gas-phase dissociative electron attachment e⁻ + SeMe(NEt2) → SeMe + NEt2⁻
functional: ωB97M-V//ωB97X-D3(BJ)
remark: not checked against measurements
thermochemical threshold energy at 0 K: 1.29 eV

gas-phase electron-impact dissociative ionization of SbCl3(THF) to SbCl2(THF)⁺ + Cl, with 2 electrons outgoing, thf: tetrahydrofuran
functional: r²SCAN-D4//ωB97X-D3(BJ)
remark: not checked against measurements
thermochemical threshold energy at 0 K: 9.85 eV